Simulation summary

CdScAsS (R3m)
functional: PBEsol
softest optical mode frequency at q = 0 (negative if unstable): 36.20 cm-1
ε_∞ (isotropic average): 7.708
orientationally averaged refractive index in the long-wavelength limit: 2.776

CdRbP (#194)
functional: GAM
softest optical mode frequency at q = 0 (negative if unstable): 32.85 cm-1

TaRuCo (P63/mmc), at 3 GPa
functional: PET-OMat-S (machine-learned potential)
softest optical mode frequency at q = 0 (negative if unstable): 85.43 cm-1

Sn2ZnMgAs4 (#82), -1% biaxial strain in the (100) plane
functional: PET-OMat-S (machine-learned potential)
softest optical mode frequency at q = 0 (negative if unstable): 55.98 cm-1

cubic zirconium(IV) nitride
functional: PBEsol
softest optical mode frequency at q = 0 (negative if unstable): 140.5 cm-1
Tr(κ_L)/3 at room temperature: 10.38 W/(m K)
mean phonon thermal conductivity κ_ph at room temperature, excluding phonon-isotope scattering: 10.60 W/(m K)

In3AlBa (#107)
functional: PET-OMAD-S (machine-learned potential)
softest optical mode frequency at q = 0 (negative if unstable): 29.73 cm-1

AlAu (#187)
functional: PET-OMAD-S (machine-learned potential)
softest optical mode frequency at q = 0 (negative if unstable): 194.1 cm-1

Cd3HgSe4 (R3m)
functional: PBEsol
softest optical mode frequency at q = 0 (negative if unstable): 21.78 cm-1

tetragonal lanthanum vanadate (#141), at 3 GPa
functional: r²SCAN
softest optical mode frequency at q = 0 (negative if unstable): 56.66 cm-1
ε_∞ (isotropic average): 3.965
orientationally averaged refractive index in the long-wavelength limit: 1.991
extraordinary minus ordinary refractive index: 0.198

ordered HgS0.5Se0.5 (#25)
functional: PBEsol
remark: metallic, and in good metals electrons carry most of the heat; the lattice part leaves out scattering by electrons, so may be too high
softest optical mode frequency at q = 0 (negative if unstable): 16.94 cm-1
Tr(κ_L)/3 at room temperature: 0.657 W/(m K)
mean phonon thermal conductivity κ_ph at room temperature, excluding phonon-isotope scattering: 0.659 W/(m K)

Au6Nb2Ta (#166), at 6 GPa
functional: PET-MAD-S 1.6 (machine-learned potential)
softest optical mode frequency at q = 0 (negative if unstable): 47.32 cm-1

Cd4MgS3Te2 (#160)
functional: MACE-MPA-0 (machine-learned potential)
softest optical mode frequency at q = 0 (negative if unstable): 23.29 cm-1

ordered MgS0.8Te0.2 (#119), +1.5% biaxial strain in the (001) plane
functional: HSE06
softest optical mode frequency at q = 0 (negative if unstable): 55.95 cm-1

Ta2Se (#129), -0.8% uniaxial strain along [110]
functional: HSE06+D3(BJ)
softest optical mode frequency at q = 0 (negative if unstable): 68.48 cm-1

InCu2TlCl6 (#148), at 1 GPa
functional: r²SCAN
softest optical mode frequency at q = 0 (negative if unstable): 34.71 cm-1

Ti2Zr3WC3 (P3m1)
functional: PBEsol
softest optical mode frequency at q = 0 (negative if unstable): -26.53 cm-1

SnCdK2S4 (#5)
functional: HSE06
softest optical mode frequency at q = 0 (negative if unstable): 61.16 cm-1

SnCeMg (#139)
functional: SevenNet-l3i5 (machine-learned potential)
softest optical mode frequency at q = 0 (negative if unstable): 38.95 cm-1

Al3InNSb3 (#160)
functional: r²SCAN
softest optical mode frequency at q = 0 (negative if unstable): 36.89 cm-1

GaIn3PSb3 (#6), +1.5% shear strain between [001] and [010]
functional: SevenNet-l3i5 (machine-learned potential)
softest optical mode frequency at q = 0 (negative if unstable): 29.98 cm-1

Hf2TiMnAl3 (P6mm), +1% uniaxial strain along [11-20]
functional: MACE-MPA-0 (machine-learned potential)
softest optical mode frequency at q = 0 (negative if unstable): 99.24 cm-1

Sn5PbSe6 (#12), +1.2% shear strain between [001] and [010]
functional: PBEsol
softest optical mode frequency at q = 0 (negative if unstable): 13.28 cm-1

ScTeH (P-6m2)
functional: PET-OMat-S (machine-learned potential)
softest optical mode frequency at q = 0 (negative if unstable): 210.9 cm-1

PdTaGe (#187)
functional: PET-OMat-S (machine-learned potential)
softest optical mode frequency at q = 0 (negative if unstable): 83.03 cm-1